Within RPBE, niobium trialuminide (NbAl3) (No. 139) (D022 structure, in tension along [101], other stresses relaxed) (remark: not checked against measurements) is found to have a nominal tensile strain at the stress maximum of 16.5 %.

CuZn (No. 221) (in tension along [111], other stresses relaxed) was studied in GGA-PBEsol (remark: not checked against measurements; in r2SCAN an instability sets in before the peak), where its nominal tensile strain at the stress maximum equals 17.5 %.

niobium(IV) carbide (NbC) (No. 225) (in tension along [111], other stresses relaxed) was studied in GGA-PBEsol (remark: not checked against measurements; in r2SCAN an instability sets in before the peak), where its nominal tensile strain at the stress maximum equals 35 %.

Within GGA-PBEsol, boron nitride (BN) (No. 186) (wurtzite structure, in tension along [2-1-10], other stresses relaxed) (remark: not checked against measurements; in r2SCAN an instability sets in before the peak) is found to have a nominal tensile strain at the stress maximum of 25 %.